Simulation summary

MnAl12 (Im-3, cubic), Co_Mn, substitution level 1/4; HSE; ΔE_sub: -1.0 eV
CrMn2Ni (Fm-3m, cubic); rMS-RPBEl (remark: doubtful: it includes the strain energy of another functional's geometry); formation energy per atom: 0.0 eV per atom
YNbSn(100) surface (P4/nmm, tetragonal), 10.4 Å slab; r²SCAN (remark: doubtful); average DOS within approximately ±0.2 eV of the Fermi level: 0.741 states/eV per atom
AgInSnTe4 (I-4, tetragonal); r²SCAN; unit-cell parameter a: 6.316 Å; lattice parameter c: 12.36 Å
hexagonal gadolinium oxide; DD-r2SCANH (remark: doubtful: the k-points may have missed a band edge, or a crossing of bands); calculated largest energy gap near the Fermi level: 6.077 eV; calculated energy of the lowest unoccupied state relative to the highest occupied state: 6.077 eV; vs measured: Gd2O3 (Ia-3): band gap 5.6 eV
Sc2Ir (Fd-3m, cubic), W_Sc (6-fold site), substitution level 1/16; r²SCAN; unit-cell parameter a: 12.24 Å; ⟨dNN⟩ (dopant site, 6-fold coordination): 2.602 Å; volume change per atom: -0.850 %
CrZn4(110) surface (I4/m, tetragonal), 8.4 Å slab; HSE (remark: doubtful: it includes the strain energy of another functional's geometry); γ_surf: 0.9 J m-2
La2Ni4GaSi3 (P-4m2, tetragonal), neutral La_Ni (site 3 of 3), 30-atom supercell, elemental reference states; PET-OMat-S (machine-learned potential); energy of formation: 2.9 eV
orthorhombic silver aluminate, Pb_Ag, substitution level 1/8; PET-OMAD-S (machine-learned potential); ΔE_sub: -0.7 eV
CrIrGa2 (Fm-3m, cubic), Si_Ga, substitution level 1/16; PBEsol+DMFT; largest lasting magnetic moment of any d shell in the paramagnetic regime: 3.142 μ_B; largest instantaneous d-electron local moment: 3.445 μ_B
V3CoGaSe8 (R3m, rhombohedral); r²SCAN (remark: doubtful: the average over energy may be far from the value at the Fermi level itself, and can even change the other way); average DOS within approximately ±0.4 eV of the Fermi level: 0.321 states/eV per atom; spin polarization near the Fermi level: 46.10 %
Ta3Ru4Al (R-3m), (11-20) surface, 10.9 Å film; r²SCAN; average DOS within approximately ±0.2 eV of the Fermi level: 0.473 states/eV per atom
Au8Cu (I4/mmm), (001) surface, 5.9 Å film; r²SCAN (remark: doubtful); average DOS within approximately ±0.2 eV of the Fermi level: 0.354 states/eV per atom
Pd7Te (Fm-3m, cubic), neutral V_Pd (next to 12 Pd), in the tellurium-rich limit, using a cell of 32 atoms; GGA-PBEsol; energy of formation: 1.4 eV
Mg4Sc5Ni (P4/mmm, tetragonal); HSE; average DOS within approximately ±0.4 eV of the Fermi level: 0.548 states/eV per atom
La2RhNiB2N2 (P-4m2, tetragonal), neutral V_Ni, 32-atom host supercell; r2SCAN+rVV10; average DOS within approximately ±0.4 eV of the Fermi level: 0.325 states/eV per atom
Y2SiS (I41/amd), neutral S vacancy, 32-atom cell, from the pure elements; HSE (remark: doubtful: it includes the strain energy of another functional's geometry); energy of formation: 4.9 eV
germanium (Ge) (P42/mnm, tetragonal), (001) face, 10.0 Å film with H-terminated surfaces; LDA (remark: doubtful: it includes the strain energy of another functional's geometry); surface formation energy with respect to the bulk and H2 molecules: 0.056 J m-2
BaRuSbO6 (P312, trigonal), neutral Ba_i, 27-atom host supercell; BLYP; net spin magnetic moment per cell: 7 μ_B; largest local spin magnetic moment μ_spin: 1.675 μ_B
Ti2Ni3(001) surface (Cmcm, orthorhombic), 4.3 Å slab; r2SCAN+rVV10; E_vac − EF: 4.3 eV
Na4In3RhSe8 (R-3m); PET-OMat-S (machine-learned potential); bulk modulus B: 40 GPa
TiHg, (101) film, with a thickness of about 14 Å; WC; magnetic moment: 0.4 μB/atom
Sc3GeS2 (P-3m1, trigonal), Co_Ge, substitution level 1/4; LDA; average DOS within approximately ±0.4 eV of the Fermi level: 0.520 states/eV per atom
Rb2Ag2ZrSe2Te2 (C2, monoclinic); r²SCAN; unit-cell parameter a: 6.404 Å; lattice parameter b: 14.51 Å; lattice parameter c: 6.395 Å